1. Al3PdHf2 [P63/mmc, #194]: DFT-r2SCAN absorption of a small sphere in water (400 to 700 nm) 16 μm²/μm³, absorption of a small sphere in water (700 to 1350 nm) 6.2 μm²/μm³